DFT results

[HSEsol] ordered PtS0.5Se1.5 (Cm), 2D slab, layer count 1: calculated direct band gap = 2.013 eV
[SevenNet-l3i5 (machine-learned potential)] Ge4Pd2Pt (R-3m), (11-20) surface plane, film thickness 5.9 Å: specific surface energy = 0.66 J/m2